| formula | symmetry | theory | result | lab value |
|---|---|---|---|---|
| tetragonal Cu$_3$Mg$_5$Sb$_5$ | I$\bar{4}$m2 | DFT (r2SCAN) | magnetic moment per atom 0.00 μB/atom | - |
| defect chalcopyrite cadmium selenogallate | - | HSE06+D3 | computed VBM–CBM gap 2.50 eV | band gap 2.43 eV (defect chalcopyrite, 298 K) |